Computed values

We ran rev-vdW-DF2//r²SCAN+rVV10 on the reaction N-H* + Si3H8 → N-SiH(SiH3)2* + H2 on amorphous Si3N4, surface groups: 4.3 NH2/nm² + 4.3 NH/nm² (1.16 nm² of surface per supercell) (remark: r2SCAN+rVV10 missed its lab check on barriers; a higher saddle may lie on the way; a lower path may exist; its edge-sharing tetrahedra may be unusually reactive; one patch of a glass that a learned potential made; the slab has a lower form) and found that its activation barrier relative to the adsorbed state is 1.39 eV and its E_TS relative to the separated reactants is 0.86 eV.
We ran PBEsol on r²SCAN geometries on He interstitial at the (111) CTB in Rh in No. 225 (remark: not checked against measurements) and found that its ΔE_seg, most favourable site in the fault, negative values favouring segregation is -0.123 eV.
We ran r²SCAN+rVV10 on the reaction Si-O + H2O → Si-OH + H-O of one molecule with one Si-O bond in amorphous Si2N2O (at one 1.61 Å bond picked as typical, with the attacked Si bonded to 3 O and 1 N, and the leaving O to 2 Si at an angle of 122° to the bond, in the product) (remark: a learned potential made the glass; other bonds change too; the attacked bond doesn't fully break) and found that its attacked-Si Bader charge is 3.22 e, its Bader charge on the leaving O atom is -1.52 e, its Bader effective charge of the O atom originating from the molecule is -1.48 e and its net Bader charge on the transferring H is 0.64 e.
We ran RPBE//rev-vdW-DF2 on the reaction Ta(N(CH3)2)2(NH2)* + H* → Ta(N(CH3)2)(NH2)* + HN(CH3)2* on N-terminated ε-TaN(10-11) (remark: the saddle is only one stage's, and another may be higher; DFT didn't follow the whole path) and found that its E_TS − E_IS, with the reactants adsorbed separately as the initial state is 2.11 eV.
We ran HSE06 on r²SCAN+rVV10 geometries on wurtzite AlN co-doped with Zn (16.7% of cation sites) and Hf (16.7% of cation sites) (σ = 0, Al32Zn8Hf8N48 SQS (one configuration), lowest path found for P reversal of 48 f.u., no constraint on the path) (remark: not checked against measurements) and found that its ferroelectric switching energy barrier is 67.6 meV per formula unit.
We ran harmonic transition-state theory on optB88-vdW//rev-vdW-DF2 on the reaction Mo((CH3)3CN)2(C2H5)Cl* → Mo((CH3)3CN)2(C2H4)Cl* + H* on Mo(110) (remark: the same calculation in rev-vdW-DF2 missed its lab check on barriers; a bond is so stretched that an adsorbate may be little more than its pieces) and found that its base-10 logarithm of the forward reaction rate constant in s⁻¹ at 200 °C is 7.4, its base-10 logarithm of the forward reaction rate constant in s⁻¹ at 300 °C is 8.2 and its base-10 logarithm of the forward reaction rate constant in s⁻¹ at 400 °C is 8.8.
We ran HSE06 on substitutional Na on the Ta site in LiNbO3-type LiTaO3 (remark: the host's gap is unsure) and found that its trap level E_t − E_v (+4/+3) is 1.38 eV, its trap depth E_c − E_t (+4/+3) is 4.11 eV, its trap level E_t − E_v (-1/-2) is 1.76 eV, its trap depth E_c − E_t (-1/-2) is 3.72 eV, its trap level E_t − E_v (-2/-4) is 1.89 eV and its trap depth E_c − E_t (-2/-4) is 3.60 eV.
We ran r²SCAN-D4//ωB97X-D3(BJ) on the TiCl + H⁺ + 2e⁻ channel in the electron ionization of gas-phase TiHCl (remark: not checked against measurements) and found that its thermochemical onset at 0 K is 16.29 eV.
When a Ga atom (neighbours O at 1.86, 1.93, 1.94 and 2.10 Å; H at 1.74 Å; nearest metal Zn at 3.14 Å; 1.74 Å from the defect) at interstitial H (charge -1; as H on metal; nearest metals Ga at 1.7 Å, Zn at 1.8 Å, Zn at 2.1 Å, Zn at 3.3 Å and Ga at 3.7 Å) in InGaZnO4 in a low-density amorphous state at 5.53 g/cm³ is calculated with r²SCAN ΔSCF (remark: not checked against measurements; a learned potential made the glass; usually not the lowest form at this charge; includes a lasting rearrangement of the glass; without the cell's charged background, about 0.2 eV higher per unit of positive charge), the Ga 2p chemical shift in binding energy, referenced to the average of all Ga sites in the defect-free film is -0.19 eV.
When splitting of chemisorbed AlH2F into adsorbed AlH2 and a fluorine adatom on Al-terminated RuAl(100) is calculated with RPBE//rev-vdW-DF2, the E_a from the adsorbed reactant is 0.72 eV and the saddle-point energy with respect to the gaseous reactant is -1.18 eV.
When the dissociation step MoO2(HCl)(NH2)(ad) → MoO2(NH2)(ad) + HCl(ad) on β-Mo2N(001) with mixed Mo/N termination is calculated with RPBE//rev-vdW-DF2 (remark: this method puts whole depositions too far uphill; a bond is so stretched that an adsorbate may be little more than its pieces), the ΔE of reaction with adsorbates at infinite separation is 0.06 eV.
We ran r²SCAN-D4//ωB97X-D3(BJ) on the gas-phase dissociative electron attachment e⁻ + BHMe2 → BMe2⁻ + H (remark: not checked against measurements) and found that its thermochemical onset at 0 K is 4.34 eV.
When substitutional Br on the O site in monoclinic HfO2 (lowest-energy configuration for each charge state) is calculated with r²SCAN (remark: not checked against measurements), the algebraically smallest eigenvalue of P_ij, the elastic dipole tensor, in the +3 charge state with E_F at the valence-band edge (positive if the crystal expands) is 12.0 eV, the elastic dipole tensor, middle principal component, q = +3, E_F at VBM, positive if the defect expands the lattice is 13.8 eV and the largest principal value of the elastic dipole tensor in charge state +3 with the Fermi level at the VBM (positive for lattice expansion) is 23.7 eV.
When the reaction Si(CH3)(CHCH2)* → SiCHCH2* + CH3* on Al-terminated θ-CuAl2(001) is calculated with rev-vdW-DF2, the Si-C bond length in the transition state (breaking bond) is 2.49 Å, the ν_imag of the transition state (magnitude, slab frozen) is 183 cm^-1, the q_Bader(ads) at the TS is -2.30 e and the ZPE difference between transition state and initial state is -0.05 eV.
We ran r²SCAN on W on Ru's site next to a vacancy of Ru in hcp Ru in P63/mmc (in the lowest form on its migration path) (remark: a rival form or path lies close; the same calculation in PBEsol missed its lab check) and found that its relaxation volume is -1.9 Å3.
We ran ωB97M(2)//PBE0-D3(BJ) on the gas-phase reaction Ti(OtBu)4 → Ti(OH)(OtBu)3 + Me2C=CH2 (remark: not checked against measurements) and found that its enthalpy of activation, ΔH‡, at T = 298 K for one step is 220.2 kJ/mol.
We ran PBE0-D3(BJ)//ωB97X-D3(BJ) on the ligand redistribution TaCl5(g) + SiH2I2(g) → TaCl4I(g) + SiH2ClI(g) (remark: not checked against measurements) and found that its ΔH‡(298 K) relative to separated reactants on the singlet surface is 57.4 kJ/mol.
When interstitial Cu in amorphous Na2Si2O5 (charge state +1, E_F at midgap, averaged over the lowest-energy site of each cell) is calculated with PBEsol on r²SCAN geometries (remark: not checked against measurements; a learned potential made the glass), the solution energy with bulk copper as the reference state is 1.06 eV and the solution energy relative to an isolated Cu atom is -3.01 eV.
When the product complex of the gas-phase silylation Pt(acac)2 + Si2H6 → Pt(SiH3)(acac) + SiH3OC(CH3)(CHC(CH3)(O)) (singlet; acac: acetylacetonate) is calculated with ωB97X-D3(BJ), the d(Si–O) for the bond formed by the reaction is 1.68 Å and the Si–O Mayer BO (bond made in the reaction) is 1.01.
We ran PBE0-D3(BJ)/SMD//B3LYP-D4 with no outer waters on the ligand-exchange equilibrium [ZrF(OH)3(H2O)2] + HF ⇌ [ZrF2(OH)2(H2O)2] + H2O in water (remark: not checked against measurements, and ωB97M-V/SMD's mean absolute error on binding constants is 8.1 log units) and found that its decadic logarithm of K_eq at 25 °C is 11.1.
When the reaction H2* → 2 H* on Ir(111) precovered with 16.5 Si per nm² (1.03 nm² cell) is calculated with rev-vdW-DF2 (remark: this method missed its lab check on clean surfaces' barriers; the surface itself rearranges; the layer has a lower arrangement that the search missed; the layer is metastable), the E_a from the adsorbed reactant is 0.74 eV.
When an Al vacancy in α-Al2O3 (charge +1, spin 1, about C1 symmetry, nucleus: Al with 6 O at 1.82 to 1.98 Å, 1.93 Å from the atom with the most spin) is calculated with r²SCAN on HSE06 geometries (remark: the state is in doubt), the e²qQ/h of ²⁷Al is 3.12 MHz and the spin density integrated over the atom's Voronoi cell is -0.006 electrons.
When gaseous AlH(nPr)⁺ (singlet, cation of: hydrido(propyl)aluminium) is calculated with ωB97X-D3(BJ), the r(Al-H) (center to ligand) is 1.553 Å, the r(Al-C) (center to ligand) is 1.913 Å and the θ(C–Al–H) is 170 degrees.
When the gas-phase dissociative electron attachment e⁻ + RuH(CO) → RuH⁻ + CO is calculated with B2GP-PLYP-D3(BJ)//ωB97X-D3(BJ) (remark: not checked against measurements), the thermochemical onset at 0 K is 1.86 eV.